Simulation summary

Calculations on the (111) surface of ScIr3B (Pm-3m) with r2SCAN yield an E_surf of 2.2 J/m2.
Calculations on the (21-30) surface of LaMgIn (P63/mmc) with r2SCAN yield an E_surf of 0.9 J/m2.
With PBE, we obtain for cuprite-type Ag2O (221) an E_surf of 0.5 J/m2.
With r2SCAN, we obtain for Tc1 W3 (100) (Fm-3m) an E_surf of 3.7 J/m2.
Calculations on the (103) surface of YNi2Ge2 (I4/mmm) (no spin) with r2SCAN yield an E_surf of 1.2 J/m2.
With PBE, we obtain for cubic InAs (100) (F-43m) an E_surf of 0.6 J/m2. Experimentally, InAs (F-43m) has a surface energy of 0.43 J/m² (single crystal, (110) face, indentation).
With r2SCAN, we obtain for Au2 Nb4 Os1 Ta2 (109) (I4/mmm) an E_surf of 1.9 J/m2.
Calculations on AuCu3-type YTl3 (111) (Pm-3m) with r2SCAN yield an E_surf of 0.6 J/m2.
With r2SCAN, we obtain for D022 VPd3 (112) (I4/mmm) an E_surf of 1.7 J/m2.
Calculations on Ca2 O4 Ti1 (120) (Pnma) with r2SCAN yield an E_surf of 1.1 J/m2.
With r2SCAN, we obtain for the (110) surface of PaNiOs (Imma) (no spin) an E_surf of 2.0 J/m2.
Calculations on Ni1 Os1 W1 (100) (Ama2) (NSP calculation) with r2SCAN yield an E_surf of 2.9 J/m2.